HfTiNbSn in P4mm, no. 99
functional: r2SCAN+SOC
cell volume per atom: 19 Å³ per atom

Ba2Pb3SnS6 in C2
functional: PET-MAD-S 1.6 (machine-learned potential)
cell volume per atom: 29 Å³ per atom

Ta6Cd3Ag in Amm2, no. 38
functional: r2SCAN+SOC
cell volume per atom: 19 Å³ per atom

ordered SnS0.4Te0.6 in Cm, no. 8, -1% equibiaxial strain in (001)
functional: DFT (PBEsol)
cell volume per atom: 28 Å³ per atom